Simulation summary

According to PBEsol+D3, Zn₂Cd₃S₂Te₃ (space group Imm2, #44) has a formation energy of -0.43 eV/atom. At the PET-OMat-S (machine-learned potential) level, SrGaAlTe₄ (space group P4/nbm, #125) shows a lowest optical phonon at the zone centre (negative if imaginary) of 38.67 cm⁻¹. According to WC, AlCu (space group Cm, #8) has a density of states within about 0.2 eV of the Fermi level of 0.218 states/eV per atom. At the WC level, SnSi₂Ge₃ (space group I4̄m2, #119) (-2% uniaxial strain parallel to [001]) (remark: doubtful: the gap is so narrow that the bands may be crossed or inverted) shows a calculated smallest direct gap of 0.074 eV. According to r2SCAN meta-GGA, BSi₂P (space group I4̄2d, #122) has a transverse speed of sound in a polycrystal of 6.308 km/s and an elastic Debye temperature of 835.0 K. At the HISS level, HfIn₂Sn (space group I4̄m2, #119) shows a lowest optical phonon at the zone centre (negative if imaginary) of 72.79 cm⁻¹. At the r2SCAN0 level, CaHgI₂ (space group R3̄m, #166) (biaxially strained by +1.5% in the (112̄0) plane) shows a calculated smallest direct gap of 5.181 eV. At the r2SCAN meta-GGA level, Zr₆WPt (space group I4/mmm, #139) (lattice fixed to that of Nb₆WPt) (remark: without LO-TO splitting) shows a highest zone-center phonon frequency of 245 cm-1.